Calculated properties

With r2SCAN, we obtain for trigonal CsGdCu₂P₂ [P3̄m1] a computed band gap of 0.00 eV. Calculations on MgRh6SiAs3 [P-6m2] with r2SCAN yield a computed band gap of 0.00 eV. With r2SCAN+rVV10, we obtain for C10H10Br4Cl2CuN2 [C2/c] a computed band gap of 0.79 eV. With HSE06, we obtain for monoclinic NaLi₅Br₆ [C2/m] a computed band gap of 6.00 eV. Calculations on triclinic Tl₂FeF₆ [P1̄] with r2SCAN+U yield a computed band gap of 0.00 eV. With HSE06, we obtain for full-Heusler Fe2TiGe [Fm-3m] a computed band gap of 1.77 eV. With r2SCAN, we obtain for Ra2AlH7 [C2/c] a computed band gap of 3.63 eV. With HSE06, we obtain for AlTaO4 [I41/a] a computed band gap of 5.29 eV. With r2SCAN+U+rVV10, we obtain for monoclinic FeReBr₇ [Pc] a computed band gap of 0.78 eV. With HSE06, we obtain for tetragonal Sr₂CaIrO₆ [I4/m] a computed band gap of 1.73 eV. Calculations on orthorhombic Ti₃InO [Cmcm] with r2SCAN yield a computed band gap of 0.00 eV. Calculations on hexagonal Li₁₀N₃Br [P6̄m2] with HSE06 yield a computed band gap of 2.48 eV. Calculations on berthierite (FeSb₂S₄) with HSE06 yield a computed band gap of 1.75 eV. With HSE06, we obtain for trigonal Rb₃NaZn₂F₈ [P3̄m1] a computed band gap of 7.16 eV. Calculations on triclinic C₁₄H₁₂CdN₈S₂ [P1̄] with HSE06 yield a computed band gap of 3.01 eV. Calculations on orthorhombic RbCuCl₃ [Pbcn] with r2SCAN+U+rVV10 yield a computed band gap of 1.42 eV. Calculations on triclinic C₁₄H₁₈ClN₃O₄ [P1̄] with HSE06 yield a computed band gap of 3.11 eV. Calculations on orthorhombic PH₂F₃ [Cmc2₁] with HSE06 yield a computed band gap of 8.56 eV. With r2SCAN, we obtain for monoclinic LaCe₂YS₄ [P2/m] a computed band gap of 0.00 eV. Calculations on trigonal In₂TeO₆ [P321] with HSE06 yield a computed band gap of 3.09 eV. With GW (G0W0@r2SCAN), we obtain for tetragonal SrCrF₄ [I4/mcm] a computed band gap of 5.54 eV. Calculations on NaYbFeO3 [C2/m] with HSE06 yield a computed band gap of 2.16 eV. With HSE06, we obtain for monoclinic Cd₃AsI₂Br [Pm] a computed band gap of 1.86 eV. Calculations on tetragonal Zr₈Mn [I4/mmm] with r2SCAN yield a computed band gap of 0.00 eV.